Simulation summary

According to PET-OMat-S (machine-learned potential), hexagonal Pd2Ni3In3 in P-62m has a volume per atom of 16.6 Å^3/atom. At the r2SCAN level, rhombohedral Ga5Al2As4Sb3 in R3m ((10-10) in-plane biaxial strain of -1.5%, no out-of-plane cell relaxation) shows a wavenumber of the lowest-lying optical phonon at the Brillouin zone centre (negative if imaginary) of 31.63 cm-1. At the HSE06 level, tetragonal MoAs (molybdenum monoarsenide) in P4/nmm (in the unit cell of MoSi) (remark: without LO-TO splitting) shows a highest Γ-point phonon frequency of 322 cm-1. According to r2SCAN, tetragonal RuPt2AuAl2 in P-4m2 (in the unit cell of RuPt2CuAl2) has a ρ(300 K) of 29.6 micro-ohm cm.